Computed values

ordered Ge$_{1.5}$Si$_{1.5}$Sb$_{4}$ (Pm)
functional: TPSS
remark: doubtful: it includes the strain energy of another functional's geometry
formation enthalpy: 0.32 eV/atom

HfTlAlAs2 (P-4m2)
functional: PET-OMat-S (machine-learned potential)
formation enthalpy: -0.19 eV/atom

Al$_{6}$PNAs$_{4}$ (Pmm2)
functional: PET-OMat-S (machine-learned potential)
formation enthalpy: -0.53 eV/atom

CsBaMnO$_{3}$ (cesium barium manganese oxide) (Cmce)
functional: PBE+U
formation enthalpy: -2.20 eV/atom

In$_{4}$Ga$_{3}$P$_{7}$ (indium gallium phosphide) (R3m)
functional: DFT-PBE
formation enthalpy: -0.28 eV/atom

Dy$_{3}$NiGaSe$_{7}$ (dysprosium nickel gallium selenide) (P6$_{3}$)
functional: DFT-PBE
formation enthalpy: -1.57 eV/atom

AlB4N5 (R3m)
functional: r2SCAN+D4
remark: doubtful: it includes the strain energy of another functional's geometry
formation enthalpy: -1.22 eV/atom

As$_{2}$Pb$_{2}$O$_{7}$ (Fd-3m)
functional: SevenNet-0 (machine-learned potential)
formation enthalpy: -1.05 eV/atom

Mn-Fe-Ni compound Mn$_{7}$FeNi$_{8}$ (Fmmm)
functional: r2SCAN+rVV10
remark: doubtful: it includes the strain energy of another functional's geometry
formation enthalpy: -0.27 eV/atom

Tm-Mn-Al compound TmMn$_{2}$Al$_{10}$ (Cmcm)
functional: DFT-PBE
formation enthalpy: -0.29 eV/atom

Ho$_{3}$Bi$_{3}$V$_{2}$O$_{14}$ (holmium bismuth vanadium oxide) (R-3m)
functional: PBE+U
formation enthalpy: -2.47 eV/atom

Ta$_{2}$Se$_{8}$I (I422)
functional: PET-OMat-S (machine-learned potential)
formation enthalpy: -0.55 eV/atom

delta-WN (P-6m2)
functional: DFT-PBEsol
formation enthalpy: -0.28 eV/atom
measured: formation enthalpy = -24.5 kJ/mol (δ, WC-type, 298 K)

ordered In$_{0.8}$Al$_{0.2}$P$_{0.6}$Sb$_{0.4}$ (Cm)
functional: LAK
remark: doubtful: it includes the strain energy of another functional's geometry
formation enthalpy: -0.36 eV/atom

LaFe3Si2 (P6/mmm), spins ferromagnetic
functional: DFT-r2SCAN
remark: doubtful: it includes the strain energy of another functional's geometry
formation enthalpy: -0.25 eV/atom

AlB$_{5}$N$_{6}$ (P-6m2)
functional: PBE+D3(BJ)
formation enthalpy: -0.76 eV/atom

ordered Sn$_{0.5}$Si$_{0.5}$C (P-3m1)
functional: rev-vdW-DF2
formation enthalpy: 0.84 eV/atom

Al$_{3}$Sb$_{2}$As (P3m1)
functional: DFT-PBEsol
remark: doubtful: it includes the strain energy of another functional's geometry
formation enthalpy: -0.19 eV/atom

ordered InSe$_{0.5}$S$_{0.5}$ (P-6m2)
functional: DFT (LDA)
remark: doubtful: it includes the strain energy of another functional's geometry
formation enthalpy: -0.52 eV/atom

Pd-Ni-In compound PdNi$_{3}$In$_{2}$ (P-6m2)
functional: DFT-PBEsol
formation enthalpy: -0.10 eV/atom

AlB3N2P2 (Cm)
functional: PET-OMAD-S (machine-learned potential)
remark: doubtful: it includes the strain energy of another functional's geometry
formation enthalpy: -0.35 eV/atom

TiNbCl6 (Fm-3m)
functional: DFT-PBEsol
formation enthalpy: -1.31 eV/atom

ordered Sn$_{0.125}$Si$_{0.375}$Ge$_{0.5}$ (Amm2)
functional: DFT-PBEsol
remark: doubtful: it includes the strain energy of another functional's geometry
formation enthalpy: 0.07 eV/atom

LaGe$_{2}$NbO$_{6}$ (Amm2)
functional: SevenNet-0+D3(BJ) (machine-learned potential)
formation enthalpy: -2.19 eV/atom